First-principles data

InY₂Ge₂ (space group P4/mbm); r2SCAN; interband ε2 (0.5 eV) 31; interband ε2 (0.75 eV) 26; interband ε2 (1 eV) 29; interband ε2 (1.25 eV) 31; interband ε2 (1.5 eV) 26; interband ε2 (2 eV) 22
ZrNb2Ru3 (space group Cmmm); r2SCAN; magnetisation 0.097 T; spin polarisation at Fermi level 53 %
La2YNi2 (space group Cmmm); r2SCAN; electrons per atom (filled shells, Ni 3d) 8.9; band centre from the Fermi level (filled shells, Ni 3d) -1.82 eV
C₁₄H₁₈N₂O₅ (space group P1̄); HSE06; calculated least direct gap 3.90 eV; calculated band gap with spin-orbit coupling 3.86 eV
Zn₄Pt₁₃La₆ (space group Im3̄m); r2SCAN; states at Fermi level with spin-orbit coupling 0.44 per eV per atom; cohesive energy with spin-orbit coupling 5.21 eV/atom
C₁₉H₂₀O₄ (space group P1); r2SCAN+rVV10; energy above hull 170 meV/atom; cohesive energy 4.98 eV/atom; density 1.41 g/cm³
C₁₂H₁₂N₂O₄S₂ (space group C2/c); r2SCAN+rVV10; quadrupole coupling size (S) 35.0 MHz; highest NQR line (S) 19.0 MHz
Rh₁₄NiMg (space group P4/mmm); r2SCAN; site moments (Ni) 0.93 μB